Ru$_{3}$VO$_{6}$ [R3] was studied in DFT (PBE) (remark: doubtful), where its heat of formation equals -1.27 eV per atom.
Ca$_{2}$TiVO$_{6}$ [P4/mmm] was studied in r2SCAN meta-GGA (remark: doubtful: it includes the strain energy of another functional's geometry), where its heat of formation equals -3.18 eV per atom.
In the lab, AuCu (phase not stated) shows a formation enthalpy of -4.46 kcal/mol (298.15 K). Within DFT-LDA, AuCu [P$\bar{6}$m2] (remark: doubtful: it includes the strain energy of another functional's geometry) is found to have a heat of formation of 0.09 eV per atom.
SrPbHf$_{2}$O$_{6}$ [Pmm2] was studied in revTPSS (remark: doubtful: it includes the strain energy of another functional's geometry), where its heat of formation equals -3.00 eV per atom.
Within SevenNet-l3i5 (machine-learned potential), VMoC$_{2}$ [R$\bar{3}$m] is found to have a heat of formation of -0.18 eV per atom.
Within PBE+D3(BJ), PTaC$_{2}$ [P3m1] is found to have a heat of formation of 0.41 eV per atom.
TiGe$_{3}$O$_{8}$ [C2/m] was studied in DFT (PBE), where its heat of formation equals -1.95 eV per atom.
Within RPBE, InNbC2 [P63mc] is found to have a heat of formation of 0.45 eV per atom.
Within PET-OMAD-S (machine-learned potential), Ge4SSeTe2 [C2/m] is found to have a heat of formation of -0.16 eV per atom.
NaCuO$_{2}$ [Cmcm] was studied in SevenNet-l3i5 (machine-learned potential), where its heat of formation equals -1.00 eV per atom.
Within DFT-LDA, TiMoRu2N2 [P4mm] is found to have a heat of formation of -0.08 eV per atom.
Within DFT (PBEsol), MoSTe [R3m] (remark: doubtful: it includes the strain energy of another functional's geometry) is found to have a heat of formation of -0.56 eV per atom.
W3Ti5Si6Ge2 [Pmm2] was studied in DFT-LDA (remark: doubtful: it includes the strain energy of another functional's geometry), where its heat of formation equals -0.38 eV per atom.
Hf$_{4}$VC$_{5}$ [I4/mmm] was studied in MACE-MPA-0 (machine-learned potential), where its heat of formation equals -0.82 eV per atom.
LiTaN2 [R-3m] was studied in MACE-MPA-0+D3(BJ) (machine-learned potential), where its heat of formation equals -0.99 eV per atom.
TiMoS4 [P-6m2] was studied in PET-OMAD-S (machine-learned potential) (remark: doubtful: it includes the strain energy of another functional's geometry), where its heat of formation equals -1.09 eV per atom.
Within TPSS, Ru$_{3}$NiPt$_{2}$Al$_{6}$ [Cmmm] (remark: doubtful: it includes the strain energy of another functional's geometry) is found to have a heat of formation of -0.84 eV per atom.
NiAuCu2In2 [P3m1] was studied in DFT (PBEsol), where its heat of formation equals -0.08 eV per atom.
Within DFT (PBE), ordered Sr$_{0.5}$Ca$_{0.5}$O [P4/mmm] (remark: doubtful: it includes the strain energy of another functional's geometry) is found to have a heat of formation of -2.80 eV per atom.
BaCd$_{2}$CSe [P3m1] was studied in DFT (PBE), where its heat of formation equals -0.07 eV per atom.
HfNiGeSi [Pmn21] was studied in DFT (PBE) (remark: doubtful: it includes the strain energy of another functional's geometry), where its heat of formation equals -0.40 eV per atom.
Within DFT (PBEsol), Hg$_{4}$As [R$\bar{3}$m] is found to have a heat of formation of 0.16 eV per atom.
NbCrP [Pnma] was studied in DFT (PBE), where its heat of formation equals -0.75 eV per atom.
Pb$_{2}$ZrNbO$_{6}$ [R3m] was studied in r2SCAN meta-GGA, where its heat of formation equals -2.46 eV per atom.
Within rVV10, SnGeSeTe [Pm] is found to have a heat of formation of -0.25 eV per atom.
Y2ZrN2S2 [P-6m2] was studied in vdW-DF-cx (remark: doubtful: it includes the strain energy of another functional's geometry), where its heat of formation equals -1.80 eV per atom.
Within SevenNet-0 (machine-learned potential), Ba2OBr2 [Cmmm] is found to have a heat of formation of -2.41 eV per atom.
Within MACE-MPA-0 (machine-learned potential), V$_{3}$NbC$_{4}$ [P4/mmm] is found to have a heat of formation of -0.41 eV per atom.
InH$_{2}$F [P4/mmm] was studied in PET-MAD-S 1.6 (machine-learned potential), where its heat of formation equals -0.73 eV per atom.
Within MACE-MPA-0 (machine-learned potential), YSc$_{3}$InN$_{5}$ [I4mm] is found to have a heat of formation of -1.41 eV per atom.
Within DFT (PBE), FeNiSbCl [P3m1] (remark: doubtful: it includes the strain energy of another functional's geometry) is found to have a heat of formation of 0.17 eV per atom.
ordered SnS$_{0.25}$Te$_{0.75}$ [Pm] was studied in DFT (PBE) (remark: doubtful: it includes the strain energy of another functional's geometry), where its heat of formation equals -0.28 eV per atom.